crystal; symmetry; system; functional; remark; result
anatase (TiO2); -; copper at the titanium position, net magnetization 2 μB (q = -1), 1 μB (q = -2); DD-r²SCAN; "the host also self-traps holes; such values missed their lab check"; FWHM at 0 K of the luminescence from hole capture by a centre of charge -2 0.52 eV
Cu-for-Si substitution at the Ti(0001)/Si-terminated CoSi2(111) CSL interface; -; 1 solute per 0.86 nm², 7:12 surface unit cell match, twist angle 10.9°, Ti strain -2.2% and -2.2%; RPBE; "the same calculation in r2SCAN missed its lab check; an idealized interface, with no sites tried inside the Ti; the partner has distorted; the interface was relaxed in a higher electronic state; the conductor would break within itself first"; Rice-Wang change in work of separation per solute atom, solute on the CoSi2 fracture surface (negative if embrittling) 0.04 eV
amorphous Ga-Zn oxide (Ga:Zn = 5:1); -; O atom (bonded to 2 Ga and 1 Zn at 1.82 to 1.88 Å), defect-free, quenched sample 7; r²SCAN with semicore states; "such values missed their lab check; a learned potential made the glass"; ¹⁷O quadrupole coupling C_Q (eQV_zz/h) 5.95 MHz
(101)-oriented alpha-cristobalite SiO2 with 4.9 Q3 Si-OH surface sites per nm²; -; band of the O-H stretch of hydrogen-bonded OH bonded to Si (one mode per cell) at the reacting site after the step B-O-H* + HfCl4 → B-O-HfCl3* + HCl (earlier: BCl3 binds at O-H and loses Cl as HCl, then H2O replaces the grafted group's Cl with OH, releasing HCl (twice)), 1.6 nm² per periodic cell; PBEsol; the product may have lower forms; avg. bond length (stretching bonds) 1.005 Å
argutite (GeO2); -; scandium at the germanium position, in the q = -1 charge state; r2SCAN; -; "mean Bader charge on 6 O atoms at 2.0 Å from the defect centre -1.31 e; mean Bader charge on 2 Ge atoms at 2.9 Å from the defect centre 2.59 e; mean Bader charge on 4 O atoms at 3.3 Å from the defect centre -1.30 e; mean Bader charge on 3 Ge atoms at 3.4 Å from the defect centre 2.58 e"
pristine Pt(111); -; ordered monolayer of the phosphonic acid C11H23O3P (R-PO(OH)2 → RPO3H* + ½ H2, R = undec-10-enyl); BEEF-vdW on rev-vdW-DF2 geometries; "this kind of calculation missed its lab check; at one density or more, includes a rearrangement of the surface"; surface coverage that minimizes the energy per molecule (out of 3.75, 4.28 and 5) 3.75 molecules/nm²
Si vacancy near the interface of nitrided SiO2 on Si(110); -; depth 2.7 Å in Si (interface 1), site coordinated by 4 Si; HSE06; "one site in one model; one charge is only metastable; a nearby site is lower; a lower state of another sort isn't counted; the defect moves or rebonds away from this site; includes a wider rearrangement of the stack; its rebonding leaves an atom further out short of a bond; this method missed its lab check"; "thermodynamic transition level ε(0/-2) relative to the Si valence band maximum 1.23 eV; (0/-2) charge transition level below the CBM of Si -0.10 eV; (0/-2) charge transition level above the a-SiO2 VBM 4.71 eV; depth of the (0/-2) defect level below the conduction band edge of amorphous SiO2 2.77 eV"
amorphous In-Ga oxide (In:Ga = 2:1); -; O atom (bonded to 3 In and 1 Ga at 1.89 to 2.60 Å), defect-free, quenched sample 5; LAK on r²SCAN geometries; "such values missed their lab check; a learned potential made the glass"; ¹⁷O quadrupole coupling C_Q (eQV_zz/h) 4.29 MHz
RhF6/RhSi(011) (MnP-type, b < a < c setting, Si-terminated) with 20.2 Rh/nm² preadsorbed; -; slab cell with a surface area of 1.58 nm²; r²SCAN+rVV10//rev-vdW-DF2; "the same calculation in rev-vdW-DF2 missed its lab check on clean surfaces; an adsorbed state may be short-lived; it may split as it lands"; adsorption energy difference from the bare surface (positive if weaker) 0.31 eV
hydroxylated α-Al2O3(0001) surface with 15.3 bridging OH groups per nm²; -; "band of the antisymmetric Mo-F stretch of F bonded to Mo (mixed with the Mo-O stretch of OH bonded to Mo; the higher in wavenumber of 2 such; one mode per cell) at the reacting site after the step O-MoF5* + H2O → O-MoF4(OH)* + HF (earlier: MoF6 binds at O-H and loses F as HF), 1.4 nm² per periodic cell"; PBEsol; "not checked against measurements; the product may have lower forms; less sure, as it couples to atoms that were held"; IR intensity per cell from the dynamic dipole normal to the surface 1.6 km/mol
beta-Ga2O3; C2/m; P on O's site, on the O site with 4 Ga neighbours at a mean 2.01 Å, net spin 1 μB at charge +4 and 0 μB at charge +3; HISS; "it has rearranged away from the named sites; one charge is never the lowest (negative U); the same atoms are lower as another defect; an unsure charge correction; such values missed their lab check"; "reorganisation energy λ for q = +4, starting at the q = +3 equilibrium geometry 1.42 eV; reorganisation energy λ for q = +3, starting at the q = +4 equilibrium geometry 2.06 eV"
sinoite (Si2ON2); -; potassium at the silicon position; DD-RSH-CAM; -; K displacement from the ideal lattice site, charge state +1 2.70 Å
amorphous In-Ga-Zn oxide (In:Ga:Zn = 1:3:2); -; "O atom (bonded to 1 In and 2 Ga; to 1 In, 2 Ga and 1 Zn without the defect; 2.48 Å from the defect) at an O vacancy holding one H (charge -1; as H on metal; the missing O was bonded to 2 Ga and 2 Zn; nearest metals Ga at 1.8 Å, Zn at 2.2 Å, Ga at 2.4 Å, Zn at 3.3 Å and Ga at 3.6 Å)"; r2SCAN; "such values missed their lab check; a learned potential made the glass; metals trap two of the electrons, and in HSE06 such forms are almost never as stable as charge +1"; "¹⁷O quadrupole coupling C_Q (eQV_zz/h) 4.91 MHz; asymmetry ηQ of the quadrupole coupling tensor 0.83"
In-Zn-O in the amorphous phase (In:Zn at. ratio 2:1); -; "Zn atom (bonded to 4 O; 3.92 Å from the defect) at an O vacancy (charge +2; the missing O was bonded to 4 In and 1 Zn; nearest metals In at 2.3 Å, In at 2.3 Å, Zn at 2.4 Å, In at 2.4 Å and In at 2.5 Å)"; HSE06 on r²SCAN geometries; "such values missed their lab check; a learned potential made the glass; the sign means little, as η is near 1"; ⁶⁷Zn quadrupole coupling C_Q (eQV_zz/h) -19.1 MHz
cubic CoAl; Pm-3m, no. 221; [110] tensile deformation with full transverse and shear relaxation; r2SCAN; "run without spin, though a magnetic state lies lower at the highest stress; past the first instability in r2SCAN"; "lateral strain ε_lat parallel to [001] at 27.5% axial extension -3.5 %; lateral strain ε_lat parallel to [001] at 30% axial extension -3.5 %"
amorphous In-Ga-Zn oxide (In:Ga:Zn = 2:1:2); -; "O atom (bonded to 1 In and 2 Ga; 2.99 Å from the defect) at interstitial H (charge -1; as H on metal; nearest metals Ga at 1.6 Å, Ga at 1.9 Å, Zn at 3.1 Å, In at 3.1 Å and Ga at 3.4 Å)"; LAK on r²SCAN geometries; "such values missed their lab check; a learned potential made the glass; usually not the lowest form at this charge; includes a lasting rearrangement of the glass"; ¹⁷O quadrupole coupling C_Q (eQV_zz/h) 4.44 MHz
the reaction CH3OH* → CH3* + OH* on Mo(321) precovered with 1.2 PhEt per nm²; -; 1.67 nm² cell, PhEt: ethylbenzene; r²SCAN+rVV10//rev-vdW-DF2; the same calculation in rev-vdW-DF2 missed its lab check on clean surfaces' barriers; "forward activation barrier from the adsorbed reactant 0.80 eV; reverse activation barrier from the separately adsorbed products 3.46 eV"
wurtzite AlN; P63mc, no. 186; defect pair of oxygen at the nitrogen position and sulfur at the nitrogen position, charge +1, spin 1/2, about C1 symmetry, nucleus: S with 4 Al at 2.21 to 2.28 Å, part of the defect, 2.28 Å from the atom with the most spin; DD-PBE0 on HSE06 geometries; this charge is never the stable one; "quadrupole coupling constant (QCC) eQV_zz/h for sulfur-33 -1.26 MHz; net spin within the atom's Voronoi cell -0.001 electrons"
amorphous In-Zn oxide (In:Zn = 1:5); -; metal atom (of those within 4 Å) whose 1s level changes most at an O vacancy (charge +2); r²SCAN ΔSCF; "not checked against measurements; a learned potential made the glass; some sites aren't minima in HSE06; some sites include a lasting rearrangement of the glass"; 1σ spread of the Zn 2p core-level binding-energy shift over 24 sites where that atom is Zn 0.31 eV
pristine monoclinic HfO2(001); -; C atom (bonded to 2 C and F) of intact adsorbed hexafluorobutadiene, at a coverage of 0.95/nm²; PBEsol ΔSCF on r²SCAN+rVV10 geometries; "its lab check passed, but had no case like this; the surface is metastable, as it has a lower form; at best metastable, as a reacted form is lower; a bond of the surface opens"; C 1s core ionization energy (relative to the vacuum level of the surface with no adsorbate, calibrated using one experimental peak) 292.74 eV
shorted FeCAP made of (001)-oriented Pca21 Hf0.5Zr0.5O2 and (111)-oriented, tantalum-terminated TaN electrodes; -; 8 cation planes thick, ordered alloy, rock-salt TaN strained to fit the film, abrupt single-domain model, polarization counted from cubic fluorite, with 1/2 O removed and 1/2 N added for each outermost cation at its top interface, polarized toward the top interface; PBEsol on r²SCAN+rVV10 geometries; "the same calculation in HSE06 missed its lab check; an electrode reconstructed; a band edge is near the Fermi level in r2SCAN+rVV10, so carriers may spill into the film; electrons in the film probably pin an interface's barrier"; "electron Schottky barrier height with polarization pointing away from the interface 0.76 eV; EC − EF at the interface that the polarisation points towards 0.19 eV; Schottky barrier for holes ΦBp (P away from the contact) 3.26 eV; hole barrier Φh at the interface with positive bound polarization charge 3.84 eV"
SiHCl3* dissociation to SiHCl2* + Cl* on the Ru/Si termination of CsCl-type RuSi(110), O-precovered at 12.3 nm⁻²; -; slab cell with a surface area of 0.97 nm²; rev-vdW-DF2; "this method missed its lab check on clean surfaces' barriers; the layer has a lower arrangement that the search missed; the barrier may be too high, as the path starts above the reactants' lowest state; the surface itself rearranges; counts from the reactant's rearranged layer; the top may be too high, as its layer is in a higher form than the reactant's; the search may have missed a lower arrangement of the layer; may include a further rebuilding of the surface"; transition-state level on the energy profile, with the gas-phase reactant as zero 2.60 eV
cubic BN; F-43m, no. 216; defect pair of oxygen at the nitrogen position and hydrogen in an interstitial position, charge +1, spin 1/2, about C3v symmetry, nucleus: O with 1 H at 1.14 Å and 3 B at 1.58 Å, part of the defect, 1.14 Å from the atom with the most spin; DD-PBE0 on HSE06 geometries; this charge is never the stable one; "isotropic hyperfine parameter a for ¹⁷O -179 MHz; A_dip(¹⁷O) (A∥ = A_iso + 2A_dip) -42.5 MHz; ¹⁷O quadrupole coupling constant 2.35 MHz; net spin within the atom's Voronoi cell 0.228 electrons"
trigonal Ni2Al3; P-3m1, no. 164; diffusion of interstitial iodine, at the energy minimum I displaces one Al atom and sits on its lattice site; RPBE on rescaled r²SCAN geometries; "not checked against measurements; the lowest interstitial has a host atom off its site, which may take a high barrier to reach; in the undisturbed crystal it would dissolve less, bind to vacancies much more strongly and perhaps move faster; reaching this path from the most stable site may cost more"; "Em (3D diffusion, without ZPE) 1.19 eV; ZPE-corrected 3D migration barrier (ZPE from r2SCAN) 1.18 eV"
In-Ga-O in the amorphous phase (In:Ga at. ratio 1:2); -; "O atom (bonded to 1 In and 2 Ga; 3.98 Å from the defect) at interstitial H (charge +1; as a hydroxyl; nearest metals Ga at 2.6 Å, Ga at 2.6 Å, Ga at 2.7 Å, Ga at 3.1 Å and In at 3.3 Å)"; HSE06 on r²SCAN geometries; "such values missed their lab check; a learned potential made the glass; includes a lasting rearrangement of the glass"; ¹⁷O quadrupole coupling C_Q (eQV_zz/h) 3.53 MHz
Ge dangling bond back-bonded to three Ge atoms near the SiO2/Ge(001) interface; -; 0.7 Å into the Ge from interface 1, total charge 0, reaction: Ge• + HCl → Ge-Cl + H; LC-ωPBE; "one path at one site in one model; the released atom ends up bonded, not free; an end point may not be fully relaxed; the reactants have a lower arrangement; not checked against measurements"; initial-state energy relative to the isolated neutral dangling bond and gas-phase HCl 0.84 eV
La diffusion along the Σ11 (113)[1-10] symmetric tilt grain boundary in fcc Rh; -; -; r2SCAN; this method missed its lab check; "Q along [1-10] (formation + migration) 3.14 eV; Q along [33-2] (formation + migration) 3.55 eV; change in diffusion activation energy from bulk to boundary (direction of lowest activation energy) 0.44 eV; lowest grain-boundary diffusion activation energy relative to bulk, including the segregation energy -1.31 eV"
amorphous InGaZnO4 with 6.9 OH per nm²; -; band of the O-H stretch of weakly hydrogen-bonded OH bonded to two Zn (one mode per cell) at the reacting site after the step O-H* + HfCl4 → O-HfCl3* + HCl, 1.2 nm² cell; r²SCAN+rVV10; "such values missed their lab check in r2SCAN+rVV10; one small patch, and a learned potential made the glass; the product may have lower forms; rough for a hydrogen-bonded group"; ν_anh (Morse estimate) 3518 cm^-1
Br(ads) on Al3Ta(110) (Al termination, C precoverage 9.3 nm⁻²); -; slab cell with a surface area of 1.4 nm²; RPBE//rev-vdW-DF2; "the same calculation in rev-vdW-DF2 missed its lab check on clean surfaces; the surface itself rearranges; the layer has a lower arrangement that the search missed; the search may have missed a lower arrangement of the layer; may include a further rebuilding of the surface"; energy of adsorption (negative = exothermic) -3.81 eV
ordered Hf0.5Zr0.5O2; Pc, no. 7; defect pair of yttrium at the hafnium position and the oxygen vacancy, polar orthorhombic phase, Hf and Zr in alternate (001) planes, charge 0, spin 1/2, on the O site with 2 Hf and 1 Zr at a mean 2.11 Å, about C1 symmetry, nucleus: Hf with 6 O at 2.02 to 2.22 Å, 3.6 Å from the atom with the most spin; HSE06; the isotropic part lacks core polarization; "hafnium-177 hyperfine interaction tensor eigenvalue closest to zero 45.1 MHz; principal component of A(¹⁷⁷Hf) with the second-largest magnitude 47.3 MHz; ¹⁷⁷Hf HFC principal value Aii (greatest in magnitude) 69.9 MHz"
amorphous Ga-Zn oxide (Ga:Zn = 2:1); -; "O atom (neighbours Ga at 1.86 Å (which has 4 O), Ga at 1.90 Å (5 O), Ga at 2.04 Å (5 O); 3.81 Å from the defect) at an O vacancy (charge 0; the missing O was bonded to 3 Ga; nearest metals Ga at 1.4 Å, Ga at 1.6 Å, Ga at 2.3 Å, Zn at 3.2 Å and Ga at 3.3 Å), 1 eV broadening, energy scale calibrated to ZnO's measured peak"; LAK with a full core hole on r²SCAN geometries; "such values missed their lab check; a learned potential made the glass"; "O K-edge absorption threshold (taken at a cross-section of 0.25 Mb) 532.44 eV; O K-edge XAS centroid (528–548 eV) 538.73 eV; photon energy of the 1st of 3 absorption maxima at the oxygen K edge 534.8 eV; energy of the 2nd of 3 peaks in the O K-edge XANES 540.9 eV; O K-edge XAS peak energy E_peak (3rd of 3) 545.7 eV"
RP-phase Ba4Zr3O10; -; (001) film at 0% biaxial strain, space group Cmce, the ideal Ruddlesden-Popper cell's axes a ≤ b, single domain at 0 K and fixed strain; PBEsol; "not checked against measurements; its symmetry isn't settled"; "lowest principal static dielectric constant 30.3; median eigenvalue of the static permittivity tensor εs 48.3; largest eigenvalue of the static dielectric tensor 58.5"